{"formula": "CdSe(100) (F-43m)/InAs(100) (F-43m), fit 3", "xc": "r2SCAN+rVV10", "remark": "this method missed its lab check", "conduction band discontinuity ΔEc (positive if higher in CdSe) [eV]": 0.43}
{"formula": "ZnTe(110) (F-43m) deposited on CuI(110) (F-43m)", "xc": "r2SCAN+rVV10", "ideal work of adhesion [J/m²]": 0.70, "shortest interfacial contact distance [Å]": 2.51, "interface dipole potential step [eV]": 0.01}
{"formula": "crystalline Hf3NbN4 on amorphous HfO2 with 4.5 O/nm² between them", "xc": "r2SCAN with HSE06 band edges", "remark": "a learned potential made the glass; doubtful", "Schottky barrier to the valence band [eV]": 3.638}
{"formula": "Ni(111)/Mg2SiO4(100) (olivine type) interface", "xc": "r2SCAN+rVV10", "separation between the metal and substrate slabs [Å]": 2.19}
{"formula": "substitutional B on the Ge/Si site at the PtSi(110)/Si0.5Ge0.5(111) interface", "case": "at a coverage of 1.25 × 10¹⁴ atoms cm⁻²", "xc": "HSE06", "remark": "the Fermi level reaches a band edge; an idealized interface; the same calculation in r2SCAN failed its lab check", "electron barrier height [eV]": 1.00, "valence-band Schottky barrier [eV]": -0.08}
{"formula": "Y4C5(100) (Pbam) deposited on ZrO2(111) (Fm-3m)", "xc": "r2SCAN+rVV10", "remark": "this method failed a lab check: work of separation", "ideal work of separation (W_sep) [J/m²]": 1.20}
{"formula": "TiN(001)/Sr-ended SrVO3(001) (cubic perovskite type) interface", "xc": "r2SCAN+rVV10", "remark": "the interface didn't stay intact; this method failed its lab check", "separation work [J/m²]": 0.81, "work of adhesion (lesser of the work of separation and twice the metal surface energy) [J/m²]": 0.81, "contact angle [deg]": 123}
{"formula": "ML PtSe2 on a Co(10-10) electrode", "xc": "r2SCAN+rVV10", "ideal work of separation (unrelaxed) [J/m²]": 1.554, "sheet-to-surface distance [Å]": 1.97, "work function Φ of the contact [eV]": 4.797, "vacuum level (VL) shift due to the added sheet [eV]": 0.157}
{"formula": "MoSi2/Si(111) Schottky junction, with segregated Pt", "xc": "r2SCAN with HSE06 band edges", "remark": "this method failed its lab check", "Schottky barrier to the conduction band [eV]": 0.80, "Schottky barrier to the valence band [eV]": 0.32}
{"formula": "ZrCu5/InGaAs2(110) Schottky junction", "xc": "r2SCAN with HSE06 band edges", "remark": "this method failed its lab check", "Schottky barrier to the conduction band [eV]": -0.22, "Schottky barrier to the valence band [eV]": 0.73}
{"formula": "BaNiO3(11-20) (P63/mmc)/SiC2N4(100) (Pn-3m)", "xc": "r2SCAN+rVV10 with HSE06 band edges", "valence band discontinuity ΔEv (positive if higher in BaNiO3) [eV]": 0.22, "conduction band discontinuity ΔEc (positive if higher in BaNiO3) [eV]": -2.14}
{"formula": "Ba4Sb2O(001) (I4/mmm) deposited on LaBO3(101) (Pnma)", "xc": "r2SCAN+rVV10", "ideal work of separation (W_sep) [J/m²]": 1.18, "shortest interfacial contact distance [Å]": 2.66, "interface dipole barrier [eV]": 0.64}